Simulation summary

tetragonal TaAs (101)/monoclinic B4C (010) stack | r2SCAN+rVV10 | shortest distance across the interface: 1.95 Å | interface dipole Δ: 0.29 eV
NiSi (111) with a Cu (111) overlayer | r2SCAN+rVV10 | reversible work per unit area to separate the interface into two free surfaces: 3.09 J/m² | work of adhesion (lesser of the work of separation and twice the metal surface energy): 3.09 J/m² | wetting angle: 48 deg | film–substrate separation: 1.70 Å
AlGaN (Al content 93.75%)/AlGaN (Al content 18.75%) heterojunction, coherently strained to (0001)-oriented GaN | HSE06+SOC | conduction-band offset (Al0.1875Ga0.8125N minus Al0.9375Ga0.0625N): -1.014 eV | calculated bandgap of Al0.9375Ga0.0625N: 4.930 eV | calculated bandgap of Al0.1875Ga0.8125N: 3.572 eV
tetragonal Fe2B (001)/cubic RuGe (100) interface | r2SCAN+rVV10 with HSE06 band edges (remark: this method failed a lab check: a barrier's change between two metals on one substrate) | n-type Schottky barrier: 0.30 eV | p-type Schottky barrier: 0.25 eV